trigonal Zn3CdMg2S6 in P3m1 by PBEsol → ΔHf -0.98 eV/atom
Pt3Au6ZnHg2 in Cmm2, -1% biaxial strain in the (100) plane by r2SCAN (remark: doubtful) → strain-induced change in total energy 1.247 meV per atom